Relaxed structures from a DFT study of Co on Y's site in Y2O3 (Ia-3); on the Y site with 6 O at a mean 2.28 Å

They can include metastable forms, forms that only their symmetry keeps from distorting, and reference structures, such as a clean host or a free molecule. Many lattices were held, and may come from another functional. Learned potentials proposed many of the starting structures, and made any amorphous part.

A supercell with the defect (1 Co, 96 O and 63 Y atoms, charge +2, net moment 4 μB), relaxed in HSE06:
160
Lattice="0 -10.6089 -10.6089 -10.6089 10.6089 0 10.6089 0 -10.6089" pbc="T T T"
O 6.798 -6.686 -20.174
O 9.596 -9.136 -19.844
O 1.373 -1.037 -19.702
Y 7.612 -5.302 -18.563
Y -2.296 0.006 -18.561
Y 5.305 -2.648 -18.231
Y 0.003 2.652 -18.209
O 9.23 -6.337 -17.388
O 3.929 -4.26 -17.404
O 1.378 1.05 -17.39
O 6.351 -6.791 -17.291
O 1.044 -3.825 -17.285
O -1.06 -1.494 -17.293
O 6.794 -3.918 -16.959
O 3.818 -1.384 -16.968
O -1.503 1.382 -16.949
Y 7.95 -7.608 -15.911
Y 0.011 -5.304 -15.918
Y 5.314 -5.294 -15.918
Y 2.655 -3 -15.914
Y -2.648 -2.317 -15.912
Y -0.002 -0.001 -15.905
Y 2.649 2.308 -15.907
O 3.827 -6.717 -14.871
O -1.489 -3.947 -14.873
O 9.122 -3.912 -14.854
O 1.484 -1.387 -14.869
O -3.906 1.375 -14.862
O 4.256 -3.828 -14.53
O -4.277 -1.495 -14.538
O 6.369 -1.489 -14.531
O 1.041 1.487 -14.53
O -1.046 3.827 -14.534
O 6.674 -6.362 -14.405
O 1.378 -4.276 -14.416
O -1.4 -1.053 -14.419
O 3.928 1.047 -14.425
O 3.697 -9.628 -14.31
Y 5.302 -7.929 -13.587
Y 0 -2.652 -13.607
Y -2.31 -5.296 -13.255
Y 2.998 -5.301 -13.263
Y -3.021 0 -13.262
Y 2.304 0.001 -13.263
Y 7.619 0.002 -13.262
Y -2.306 5.307 -13.26
Y -0.046 -7.921 -12.858
Y -5.297 -2.683 -12.935
Y 5.305 -2.649 -12.916
Y -0.003 2.653 -12.917
O -6.828 -0.954 -12.247
O 1.7 -9.446 -12.127
O 1.389 -6.408 -12.071
O -3.925 -4.253 -12.121
O 6.677 -4.256 -12.094
O 3.926 -1.044 -12.097
O -1.399 1.044 -12.105
O 1.379 4.275 -12.113
O 4.269 -6.776 -11.983
O -1.048 -3.82 -11.987
O 1.04 -1.489 -11.99
O -4.281 1.495 -11.991
O 6.368 1.487 -11.991
O 4.26 3.832 -11.994
O -1.067 6.783 -11.995
O 3.804 -3.927 -11.658
O -3.891 -1.377 -11.661
O 6.804 -1.378 -11.657
O 1.483 1.384 -11.652
O -1.491 -6.682 -11.648
O -1.491 3.923 -11.649
Y 2.708 -7.587 -10.609
Y -5.303 -5.305 -10.606
Y 0.001 -5.296 -10.592
Y 5.314 -5.285 -10.609
Y -2.66 -2.994 -10.609
Y -8.006 -2.334 -10.587
Y 2.652 -2.303 -10.618
Y -5.311 0.036 -10.591
Y -0.005 0.004 -10.621
Y 5.31 -0.002 -10.614
Y -2.654 2.315 -10.617
Y 7.96 2.292 -10.59
Y 2.654 3 -10.616
Y -0.005 5.302 -10.611
Y -2.657 7.605 -10.61
Y -0.014 10.515 -10.623
O 1.487 -3.928 -9.556
O -1.503 -1.379 -9.568
O -6.837 1.38 -9.586
O 3.823 1.385 -9.558
O -3.824 3.924 -9.559
O -1.483 9.231 -9.573
O 1.493 6.678 -9.547
O -6.351 -1.477 -9.272
O 1.061 -6.821 -9.242
O -4.255 -3.814 -9.237
O 4.261 -1.491 -9.227
O -1.066 1.491 -9.229
O 1.046 3.812 -9.236
O -4.26 6.794 -9.223
O -1.379 -4.256 -9.123
O 1.377 -1.04 -9.126
O -3.954 1.036 -9.132
O 6.696 1.043 -9.116
O -6.701 4.253 -9.137
O 3.932 4.261 -9.124
O -1.38 6.349 -9.116
Y 0.007 -2.65 -8.315
Y -5.309 2.659 -8.296
Y 5.319 2.656 -8.31
Y -0.006 7.948 -8.287
Y -2.319 -0.008 -7.975
Y 3 -0.005 -7.983
Y -2.991 5.299 -7.957
Y 2.317 5.309 -7.967
Y 2.297 -5.303 -7.947
Y -7.62 -0.001 -7.943
Y -0.002 2.651 -7.631
Y -5.301 7.947 -7.619
O -3.919 -1.047 -6.799
O 1.39 1.033 -6.794
O -1.372 4.241 -6.787
O -6.698 6.359 -6.769
O -3.946 9.57 -6.781
O 1.065 -3.77 -6.662
O -1.022 -1.481 -6.682
O -6.351 1.49 -6.689
O 4.277 1.487 -6.657
O -4.255 3.801 -6.687
O 1.507 3.919 -6.371
O -3.817 6.68 -6.356
O 3.787 -1.377 -6.343
O -1.474 1.355 -6.344
O -9.123 3.944 -6.342
Y -0.04 -0.009 -5.359
Y 2.687 2.356 -5.394
Y -0.006 -5.278 -5.292
Y -2.653 -2.312 -5.298
Y -5.304 -0.001 -5.305
Y -2.655 2.985 -5.307
Y -5.291 5.286 -5.304
Y -7.9 7.605 -5.302
Y -5.303 10.562 -5.324
O -3.808 1.374 -4.261
O -6.794 3.931 -4.254
O 0.788 1.836 -4.148
O 1.682 -1.022 -3.929
O -1.013 3.771 -3.913
O -6.329 6.784 -3.936
O -1.334 -1.032 -3.828
O -3.904 4.25 -3.822
O -9.211 6.468 -3.809
Y -5.303 2.649 -2.996
Y 0 -2.625 -2.916
Y -7.612 5.313 -2.651
Co 2.566 -0.031 -2.632
O -1.344 1.043 -1.469
O -9.659 8.96 -1.224
O -6.781 6.723 -1.059
